1. InGaZnO4 in the amorphous phase, Zn atom (bonded to 5 O; 3.15 Å from the defect) at an O vacancy (charge 0; the missing O was bonded to 2 Ga and 1 Zn; nearest metals Ga at 1.6 Å, Zn at 1.6 Å, Ga at 1.7 Å, Zn at 3.1 Å and In at 3.3 Å): LAK on r2SCAN geometries (remark: such values missed their lab check; a learned potential made the glass) electric quadrupole interaction constant C_Q(⁶⁷Zn) 19.3 MHz
2. amorphous ternary oxide containing indium and zinc in a mole ratio of 1 to 3, Zn atom (bonded to 4 O; 3.15 Å from the defect) at an O vacancy (charge 0; the missing O was bonded to 1 In and 3 Zn; nearest metals Zn at 1.7 Å, Zn at 1.9 Å, In at 2.2 Å, Zn at 2.4 Å and Zn at 3.1 Å): LAK on r2SCAN geometries (remark: such values missed their lab check; a learned potential made the glass; it may ionize in a larger cell) electric quadrupole interaction constant C_Q(⁶⁷Zn) 20.3 MHz